Calculated properties

Formula; Space group; Theory; Result
Co8Al; I4/mmm; r2SCAN; "volume-specific absorption cross-section σ_abs/V of a small sphere in H₂O (400–700 nm) 15 μm²/μm³; volume-specific absorption cross-section σ_abs/V of a small sphere in H₂O (700–1350 nm) 4.1 μm²/μm³"
GaIrNiV; I-4m2, #119; r2SCAN; "J_s 0.22 T; P(E_F) 63 %"